Simulation summary

Compound & Space group & System & Theory & Energy of the cheapest swap of two unlike atoms [eV] \\
\hline
ZrNbTc & I4mm & elements: metals & r2SCAN & 0.25 \\
tetragonal Cu$_{2}$InBSe$_{4}$ & I-4, no. 82 & elements: metals & HSE06 & 0.77 \\
trigonal GaGeO$_{3}$ & P-31m, no. 162 & elements: metals & r2SCAN & 0.47 \\
orthorhombic YInSe$_{3}$ & Cmc2$_{1}$, no. 36 & elements: metals & HSE06+D3 & 1.05 \\